Boltzmann transport with scattering in proportion to the density of states (r2SCAN's bands fitted to HSE06's, with spin-orbit coupling) gives Zn2Si2SbAs3 in C2 (temperature: 600, bands: hse06, doping: 20) a S (n-type, 10²⁰ cm⁻³, 600 K, τ ∝ 1/DOS) of -21 μV K⁻¹ and a S (p = 10²⁰ cm⁻³, T = 600 K, τ⁻¹ ∝ DOS) of 87 μV K⁻¹.
Boltzmann transport with scattering in proportion to the density of states (r2SCAN's bands fitted to HSE06's, with spin-orbit coupling) predicts that CuZn$_2$AlTe$_4$ (copper zinc aluminum telluride) in I$\bar{4}$2m (temperature: 600, bands: hse06, doping: 20) has a S (n-type, 10²⁰ cm⁻³, 600 K, τ ∝ 1/DOS) of -1 μV K⁻¹ and a S (p = 10²⁰ cm⁻³, T = 600 K, τ⁻¹ ∝ DOS) of 117 μV K⁻¹.